1. Nb<sub>15</sub>MoO<sub>41</sub> in C2: r²SCAN hydrostatic bulk modulus 170 GPa
2. BaSr<sub>2</sub>MoN<sub>4</sub> in Pmn2<sub>1</sub>: r²SCAN hydrostatic bulk modulus 67.6 GPa
3. Sc<sub>5</sub>Ni<sub>2</sub>Bi in I4/mcm: r²SCAN hydrostatic bulk modulus 61.2 GPa
4. La<sub>2</sub>CoSi in R3m: r2SCAN+rVV10 hydrostatic bulk modulus 23.4 GPa
5. Pb<sub>6</sub>In<sub>10</sub>S<sub>21</sub> in C2/m: r²SCAN hydrostatic bulk modulus 59.8 GPa
6. Ru<sub>5</sub>RhGa<sub>6</sub> in Immm: r²SCAN hydrostatic bulk modulus 223 GPa
7. Nb<sub>2</sub>S<sub>3</sub> in P2<sub>1</sub>/m: r²SCAN hydrostatic bulk modulus 85.3 GPa
8. LiSrBO3 in P21/c: r²SCAN hydrostatic bulk modulus 56.6 GPa
9. zinc-blende InSb in F-43m: r2SCAN+rVV10 hydrostatic bulk modulus 45.0 GPa; vs lab value: bulk modulus = 47.4 GPa (zincblende)
10. HfTiPd6 in P4/mmm: r²SCAN hydrostatic bulk modulus 195 GPa
11. ZnHfN2 in I41/amd: r²SCAN hydrostatic bulk modulus 162 GPa
12. C7H5AlCl2O2 in P-1: r2SCAN+rVV10 hydrostatic bulk modulus 10.8 GPa
13. BaSrCu in Pm: r2SCAN+rVV10 hydrostatic bulk modulus 13.6 GPa
14. ZrVCo in Amm2: r²SCAN hydrostatic bulk modulus 142 GPa
15. La<sub>2</sub>Hf<sub>2</sub>O<sub>7</sub> in P2<sub>1</sub>: r²SCAN hydrostatic bulk modulus 131 GPa
16. (ClO<sub>2</sub>)SbF<sub>6</sub> in P2/c: r2SCAN+rVV10 hydrostatic bulk modulus 18.6 GPa